melt-quenched amorphous InGaZnO4 (quench rate 270 K/ps), In atom (bonded to 5 O at 2.05 to 2.24 Å), sample 1, generated by quenching, no defect introduced / r2SCAN with semicore states (remark: such values missed their lab check, which had only other elements; a learned potential made the glass) / quadrupole coupling C_Q of ¹¹⁵In: 389 MHz